Crystal & System & Method & Remark & Result \\
\hline
P4/nmm LaOBr(001) on an Im-3m Nb(110) substrate & - & r2SCAN+rVV10 & this method missed its lab check & out-of-plane static ε$_r$ of the film 11.1 \\
F-43m AlP(110)/R3m RbIO$_3$(11-20) & - & r2SCAN+rVV10 with HSE06 band edges & - & ΔE$_v$ (AlP relative to RbIO$_3$) 1.67 eV; ΔE$_c$ (AlP relative to RbIO$_3$) 0.34 eV \\
P4/nmm BiOBr(001)/C2/c Y$_2$MoO$_6$(100) & - & r2SCAN+rVV10 with HSE06 band edges & - & ΔE$_v$ (BiOBr relative to Y$_2$MoO$_6$) -1.19 eV \\
Sb substituting for Si at the ZrSi$_2$(010)/Si(001) interface & 2D concentration of 0.42×10¹⁴ atoms per cm² & r²SCAN & the contact is strongly strained; an idealized interface; this method failed its lab check & interfacial segregation energy (Si bulk reference) -0.68 eV; impurity segregation energy (interface minus bulk ZrSi$_2$) 0.31 eV \\
Fm-3m HoN(100)/P4/nmm SnO(001) & - & r2SCAN+rVV10 with HSE06 band edges & 4f levels left out & ΔE$_v$ (HoN relative to SnO) 0.16 eV; ΔE$_c$ (HoN relative to SnO) 0.75 eV \\
4H-SiC covered by a-Zr$_{0.7}$Y$_{0.3}$O$_{1.85}$ & - & r²SCAN & a learned potential made the glass & insulator mass density ρ 5.162 g/cm^3; gate dielectric optical permittivity ε$_{opt}$ 4.233 \\
a-HfO$_2$ covered by largely disordered CuNb, interfacial oxygen 2 nm⁻² & - & r²SCAN & a learned potential made the glass; this method failed its lab check & effective metal work function 4.092 eV \\
I-42d CuInTe$_2$(103)/I-42d AgInSe$_2$(103) & - & r2SCAN+rVV10 & not checked against measurements & ΔE$_v$ (CuInTe$_2$ relative to AgInSe$_2$) 0.70 eV; ΔE$_c$ (CuInTe$_2$ relative to AgInSe$_2$) 0.65 eV \\
Pbca PdS$_2$(001) on a P4mm BaTiO$_3$(100) substrate & - & r2SCAN+rVV10 & - & ideal work of separation (W$_{sep}$) 0.75 J/m^2; shortest distance across the interface 2.67 Å; interface dipole (ID) -0.64 eV \\
R-3c Ga$_2$O$_3$(0001) on a Pm-3m RuAl(111) substrate, which rearranged & - & r2SCAN+rVV10 & carriers leaked into the film; this method missed its lab check & out-of-plane static ε$_r$ of the film 18.3 \\
Y(0001) bonded to B-terminated YB$_2$(0001) & - & r2SCAN+rVV10 & - & separation work 5.13 J/m^2; work of adhesion (capped at twice the metal surface energy) 2.42 J/m^2; contact angle θ 0 °; interface distance d$_{int}$ 1.80 Å \\
BiIn$_x$Y$_{1-x}$O$_3$ (x = 0.25)/Sr$_x$Pb$_{1-x}$ZrO$_3$ (x = 0.5) heterostructure grown on Sr$_{0.5}$Pb$_{0.5}$ZrO$_3$(001) & - & a dielectric-dependent hybrid with spin–orbit coupling & this method failed a lab check: barrier for electrons & ΔE$_c$ (Sr$_{0.5}$Pb$_{0.5}$ZrO$_3$ relative to BiIn$_{0.25}$Y$_{0.75}$O$_3$) 0.651 eV \\
Zn$_x$Cd$_{1-x}$Se (x = 0.375)/MgSe heterostructure grown on InP(001) & - & HSE06 with spin–orbit coupling & - & ΔE$_c$ (MgSe relative to Zn$_{0.375}$Cd$_{0.625}$Se) 1.043 eV; ΔE$_v$ (Zn$_{0.375}$Cd$_{0.625}$Se relative to MgSe) 0.863 eV; computed energy gap of Zn$_{0.375}$Cd$_{0.625}$Se 1.618 eV; computed energy gap of MgSe 3.524 eV \\
TaB$_2$/3C-SiC(110) & - & r²SCAN & - & interfacial energy γ 2.18 J/m^2 \\
F-43m CdSe(100) on F-43m InAs(100), fit 3 & - & r2SCAN+rVV10 with HSE06 band edges & - & ΔE$_v$ (CdSe relative to InAs) -0.54 eV \\
ScAl$_3$/BeTe(110) & - & r²SCAN & - & interfacial energy γ 0.17 J/m^2 \\
I4/mcm AgAuF$_4$(100) with an I4/mmm Y$_2$BiO$_2$(001) overlayer & - & r2SCAN+rVV10 with HSE06 band edges & this method failed a lab check: a barrier's change between two metals on one substrate & E$_c$ − E$_F$ at the interface 0.97 eV; E$_F$ − E$_v$ at the interface 1.33 eV \\
Cd3Mn on amorphous Al2O3 & - & r2SCAN with HSE06 band edges & a learned potential made the glass; doubtful & E$_F$ − E$_v$ at the interface 4.528 eV \\
Ni$_3$B/GaSb(001) & - & r2SCAN with HSE06 band edges & this method failed its lab check & E$_c$ − E$_F$ at the interface 0.35 eV; E$_F$ − E$_v$ at the interface 0.19 eV \\
P6$_3$/mmc Sr(0001) on a Pnma GeSe(001) substrate & - & r2SCAN+rVV10 & this method failed a lab check: work of separation & ideal work of separation (W$_{sep}$) 3.43 J/m^2 \\
P6$_3$mc CdS(0001)A with a Pm-3m YbPd(111) overlayer & - & r2SCAN+rVV10 with HSE06 band edges & this method failed a lab check: a barrier's change between two metals on one substrate & E$_c$ − E$_F$ at the interface -0.07 eV; E$_F$ − E$_v$ at the interface 2.26 eV \\
yttrium substitution for cobalt at the CoSi$_2$(001)/Si(001) interface with half an atomic plane of Co & 2D concentration of 0.84×10¹⁴ atoms per cm² & r²SCAN & another sort of site lies lower; the contact is strongly strained; an idealized interface; this method failed its lab check & impurity segregation energy (interface minus bulk CoSi$_2$) -3.90 eV \\
RhO2 on 4H-SiC(000-1) & - & r2SCAN with HSE06 band edges & this method failed its lab check & E$_c$ − E$_F$ at the interface 2.44 eV; E$_F$ − E$_v$ at the interface 0.70 eV \\
1L-HfSeS/1L-MoSSe & - & HSE06 with r2SCAN's spin-orbit shift & - & computed energy gap of MoSSe 1.938 eV; computed energy gap of HfSeS 1.411 eV \\